Task: estimate the rev-vdW-DF2 result for scission of TiF₃* into TiF₂* and F* on γ-TiAl(110) terminated by Al.
Answer: stretched Ti-F bond length in the TS geometry (bond breaking) 3.17 Å, magnitude of the TS imaginary frequency with the slab atoms held fixed 146 cm^-1, net Bader charge on the adsorbate in the activated complex -1.68 e and zero-point energy correction to the forward activation energy -0.02 eV

Q: What does DFT-r2SCAN give for interstitial Fe in bixbyite In2O3 (space group Ia-3) (in the lowest form on its migration path) (remark: a rival form or path lies close; not checked against measurements)?
A: The Ω_rel for q = +2 with EF at the valence-band maximum is 11.7 Å^3 and the charge-state +2 relaxation volume, Fermi level pinned to the conduction band edge is 22.5 Å^3.

Q: What does r²SCAN + transition-state theory with a kT/h prefactor give for an As dangling bond (backed by two Ga and one As) near the interface of Al2O3 on As-terminated GaAs(001) (1.6 Å into the GaAs from interface 2, the lower As-terminated (001) face of GaAs against Al2O3, total charge 0, reaction: As-H → bare As + H in a nearby bond) (remark: one path at one site in one model; a route with other bond changes is lower; the bonds that change differ from those named; not checked against measurements)?
A: The log₁₀ of the forward reaction rate (s⁻¹) including zero-point energy at 125 °C is -1.0, the log₁₀ of the forward reaction rate (s⁻¹) including zero-point energy at 400 °C is 4.9, the log10 k_−1 (k_−1 in s⁻¹, reverse step, ZPE-corrected) at 125 °C is -6.2 and the log10 k_−1 (k_−1 in s⁻¹, reverse step, ZPE-corrected) at 400 °C is 1.8.

Q: What does PBE0-D3(BJ)//ωB97X-D3(BJ) give for the gas-phase dissociation AsO2H → AsO2 + H (remark: not checked against measurements)?
A: The 0 K bond dissociation energy is 2.34 eV.